Simulation summary

At the PET-OMat-S (machine-learned potential) level, a (10-10)-oriented surface of wurtzite ZnTe (14.8 Å film) shows a γ$_{surf}$ of 0.21 J/m². As measured, ZnTe (F-43m) has a surface energy of 0.56 J/m² ((110) face, fracture energy, fracture experiments). According to rev-vdW-DF2, a (100)-oriented surface of tantalum niobium nitride TaNbN$_2$ (Imm2, orthorhombic) (5.9 Å film) (remark: doubtful: it includes the strain energy of another functional's geometry) has a γ$_{surf}$ of 3.32 J/m². According to PET-OMat-S (machine-learned potential), a (100)-oriented surface of La$_3$Pb$_7$ intermetallic (Cmmm, orthorhombic) (7.1 Å film) has a γ$_{surf}$ of 0.62 J/m². At the DFT-PBEsol level, the (111) surface of L12 Pd3Sn (Pm-3m) (11.5 Å film) shows a γ$_{surf}$ of 1.41 J/m². According to SevenNet-l3i5 (machine-learned potential), the (100) surface of NbNO (I41md) (3.9 Å film) has a γ$_{surf}$ of 0.48 J/m². At the PET-OMat-S (machine-learned potential) level, a (100)-oriented surface of SbVO$_4$ (I-4m2, tetragonal) (3.9 Å film) shows a γ$_{surf}$ of 0.26 J/m². According to PET-OMat-S (machine-learned potential), the (110) surface of Fe4Co (I4/m) (8.9 Å film) has a γ$_{surf}$ of 2.59 J/m². According to DFT-PBE, the (110) surface of MnCuZn2 (P4/mmm) (3.8 Å film) has a γ$_{surf}$ of 1.33 J/m². According to optB88-vdW, the (11-20) surface of CuPt-ordered Ga2AsSb (R3m) (4.2 Å film) (remark: doubtful: it includes the strain energy of another functional's geometry) has a γ$_{surf}$ of 0.50 J/m². At the DFT-PBE level, a (001)-oriented surface of lithium titanium fluoride Li$_2$TiF$_6$ (P4$_2$/mnm, tetragonal) (9.1 Å film) shows a γ$_{surf}$ of 0.20 J/m². At the WC level, a (010)-oriented surface of GeSiO$_4$ (Pc, monoclinic) (21.4 Å film) (remark: doubtful: it includes the strain energy of another functional's geometry) shows a γ$_{surf}$ of 1.48 J/m². At the r2SCAN+rVV10 level, the (11-20) surface of alpha-Zr (P63/mmc) (8.0 Å film) (remark: doubtful: it includes the strain energy of another functional's geometry) shows a γ$_{surf}$ of 1.94 J/m². When Zr (α (hcp), P63/mmc) is measured, the mean surface energy is 1.9 J/m². At the PBE+D3 level, a (0001)-oriented surface of alpha-quartz SiO$_2$ (P3$_2$21, trigonal) (7.3 Å film) (remark: doubtful: it includes the strain energy of another functional's geometry) shows a γ$_{surf}$ of 2.35 J/m². Experiment gives SiO2 (quartz, P3121) a mean surface energy of 0.78 J/m² (powder). At the DFT-PBEsol level, the (11-20) surface of anti-CdCl2-type Cs2O (R-3m) (10.3 Å film) shows a γ$_{surf}$ of 0.21 J/m². At the MACE-MPA-0 (machine-learned potential) level, a (010)-oriented surface of cadmium zinc selenide CdZn$_2$Se$_3$ (Imm2, orthorhombic) (12.5 Å film) shows a γ$_{surf}$ of 0.30 J/m². At the PET-MAD-S 1.6 (machine-learned potential) level, a (110)-oriented surface of RuIrZnSn intermetallic (P4mm, tetragonal) (8.8 Å film) shows a γ$_{surf}$ of 1.51 J/m². At the DFT (LDA) level, a (001)-oriented surface of B20 NiSi (6.7 Å film) (remark: doubtful: it includes the strain energy of another functional's geometry) shows a γ$_{surf}$ of 1.40 J/m². According to DFT-PBEsol, a (11-20)-oriented surface of Pb$_3$Sn$_2$SSe$_4$ (R3m, rhombohedral) (4.2 Å film) has a γ$_{surf}$ of 0.25 J/m². At the DFT (LDA) level, the (100) surface of Au4O3S3 (C2) (12.9 Å film) shows a γ$_{surf}$ of 1.27 J/m². At the EAM (force field) level, the (110) surface of L10 FePt (P4/mmm) (5.7 Å film) shows a γ$_{surf}$ of 2.67 J/m². According to DFT-PBEsol, a (110)-oriented surface of Mg$_2$SSe (P4/mmm, tetragonal) (13.3 Å film) has a γ$_{surf}$ of 0.41 J/m². According to DFT (LDA), the (001) surface of AuBe (P213) (7.0 Å film) (remark: doubtful: it includes the strain energy of another functional's geometry) has a γ$_{surf}$ of 1.50 J/m². At the DFT-PBE level, a (001)-oriented surface of CuAuSn intermetallic (I4/mmm, tetragonal) (19.4 Å film) shows a γ$_{surf}$ of 0.65 J/m². According to PET-OMat-S+D3(BJ) (machine-learned potential), a (11-20)-oriented surface of ZnGeN$_2$ (R3m, rhombohedral) (8.0 Å film) has a γ$_{surf}$ of 1.52 J/m². According to DFT-PBE, a (10-10)-oriented surface of hexagonal close-packed Ir (9.5 Å film) has a γ$_{surf}$ of 2.21 J/m². According to PET-OMat-S (machine-learned potential), the (110) surface of beta-LiPb (Pm-3m) (7.4 Å film) has a γ$_{surf}$ of 0.45 J/m². According to DFT-PBEsol, a (010)-oriented surface of monoclinic ZrO$_2$ (13.1 Å film) (remark: doubtful: it includes the strain energy of another functional's geometry) has a γ$_{surf}$ of 2.36 J/m². Experimentally, ZrO2 (monoclinic, P21/c) has a mean surface energy of 3.4 J/m² (surface enthalpy, anhydrous surface, averaged over facets, calorimetry on nanoparticles). According to DFT-PBE, a (11-20)-oriented surface of indium gallium antimonide In$_2$GaSb$_3$ (P3m1, trigonal) (6.8 Å film) (remark: doubtful: it includes the strain energy of another functional's geometry) has a γ$_{surf}$ of 0.40 J/m². At the SevenNet-l3i5 (machine-learned potential) level, a (10-10)-oriented surface of vanadium selenide VSe (P6$_3$/mmc, hexagonal) (12.7 Å film) shows a γ$_{surf}$ of 0.53 J/m². According to DFT-r2SCAN, the (11-20) surface of ThAl2 (P6/mmm) (11.0 Å film) has a γ$_{surf}$ of 1.53 J/m². At the PET-OMat-S (machine-learned potential) level, a (001)-oriented surface of η-AuSn$_4$ (Ccce, orthorhombic) (13.1 Å film) shows a γ$_{surf}$ of 0.41 J/m². According to DFT (LDA), the (010) surface of PtPdSi2 (Pmn21) (16.6 Å film) has a γ$_{surf}$ of 1.92 J/m².